First-principles data

## YZn₃ in Pnma, No. 62
r2SCAN+rVV10, from the Fermi surface results
average plasma frequency: 3.80 eV

## Ca₄Cu₃IrN₄ in Cmmm, No. 65
r²SCAN results
electron-phonon resistivity at 300 K: 7.6 μΩ·cm

## K2W4O13 in P6
r²SCAN results
static relative permittivity: 29.4

## TlIn₃AsP₃ in Pmm2, No. 25
r2SCAN+rVV10 results
computed direct gap Eg^dir: 0.24 eV

## BaHf₂N₃ in I4/mmm, No. 139
PBEsol results
V/N: 15.5 Å^3/atom

## CaPd₃H in Pm3̄m, No. 221, element: H
PBEsol, harmonic results
lowest zone-centre optic phonon wavenumber calculated with PBEsol (negative when imaginary): -65 1/cm
PBEsol wavenumber of the highest mode at q = 0 with no LO-TO correction: 231 1/cm
min ωph(q) over cell-doubling q (PBEsol, < 0 if imaginary): 41 1/cm
maximum phonon frequency (PBEsol): 334 1/cm

## LiTlHPO₃ in P3, No. 143
r2SCAN+rVV10 results
magnetization M: 0.00 Bohr magnetons per atom

## SrCuAs in P63/mmc
HSE06 results
magnetization M: 0.00 Bohr magnetons per atom

## PdAlO2 in R-3m
phonons alone in r2SCAN, at 300 K results
mean free path of conduction electrons at room temperature with the r2SCAN meta-GGA: 55.9 nm

## Cd₂SiF₆ in R3m, No. 160
r²SCAN results
magnetization M: 0.00 Bohr magnetons per atom

## Li₂SrSiO₄ in P3₁21, No. 152
DD-r2SCANH with spin-orbit coupling results
computed electronic band gap: 8.43 eV

## LiPd₂H in P3̄m1, No. 164
r²SCAN results
V/N: 11.3 Å^3/atom

## SnWO₃F₂ in P1, No. 1
r²SCAN results
V/N: 15.6 Å^3/atom

## InRhF₆ in R3̄, No. 148
r2SCAN+rVV10 results
crystal density: 5.45 g/cm3
decomposition energy (negative if stable): 24 meV atom⁻¹
cohesive energy Ec: 4.04 eV per atom

## AcGaAlH in P3m1, No. 156
r²SCAN results
crystal density: 6.65 g/cm3
cohesive energy Ec: 3.61 eV per atom

## Sr2RhAu in Fm-3m
r²SCAN results
magnetization M: 0.00 Bohr magnetons per atom